Calculated properties

Zr5Rh2In4 (Pbam) (r2SCAN structure, axes c < a < b) was studied in PBEsol, where its product ρλ of resistivity and mean free path (constant mean free path, along a) equals 76.9 ×10⁻¹⁶ Ω m², its product ρλ of resistivity and mean free path (constant mean free path, along b) equals 128 ×10⁻¹⁶ Ω m², its product ρλ of resistivity and mean free path (constant mean free path, along c) equals 15.2 ×10⁻¹⁶ Ω m² and its product ρλ of resistivity and mean free path (constant mean free path, from the conductivity's mean over directions) equals 34.6 ×10⁻¹⁶ Ω m².
the reaction RhCl(CO)2* → RhCl(CO)* + CO* on Rh(111) precovered with 9.9 O per nm² (1.01 nm² cell) was studied in r²SCAN+rVV10//rev-vdW-DF2 (remark: the same calculation in rev-vdW-DF2 missed its lab check on clean surfaces' barriers; the layer rearranges into a higher form than its reference, and a lower one may exist; the search may have missed a lower arrangement of the layer; the barrier may be far too high, as the top wasn't joined to the reactant; no saddle, as the path falls straight to the products; the slab's lower magnetic state isn't used), where its energy of the proposed path's top above the adsorbed reactant equals 0.93 eV and its energy of the proposed path's top relative to the gas-phase reactant equals -1.44 eV.